lanthanum cobalt palladium carbide (La2CoPdC) (P4/mmm) | PET-OMat-S (machine-learned potential) | bulk modulus: 92 GPa
intermetallic ScCo2Al (Pm-3m) | HSE12s | volume: 12.9 Å³/atom
CaGeSeO6 (P312) | MACE-MPA-0 (machine-learned potential) | shear modulus (Hill average): 57.57 GPa | Young's modulus (Hill average): 147.9 GPa | elastic constant C11: 273.1 GPa | elastic constant C12: 112.5 GPa | elastic constant C13: 53.44 GPa | elastic constant C33: 133.4 GPa
In2Ga5P2As5 (Imm2) | HSE06 hybrid DFT | calculated widest gap near the Fermi level: 1.192 eV | calculated gap between filled and empty levels: 1.192 eV
1T-HfSe2 (P-3m1) | r2SCAN+rVV10 | lattice constant a: 3.752 Å | lattice constant c: 6.207 Å; vs measured: a = 3.741 Å (CdI2 type)
CuTiGe (Pnma), (010) surface, 7.6 Å film | r2SCAN+SOC | work function: 4.37 eV
La2AlSi (Amm2), (010) surface, 9.0 Å film | DFT-LDA | density of states within about 0.2 eV of the Fermi level: 0.994 states/eV per atom
yttrium scandium indium nitride (YSc3In2N6) (Pm) | r2SCAN meta-GGA | lattice constant a: 5.617 Å | lattice constant b: 3.284 Å | lattice constant c: 8.024 Å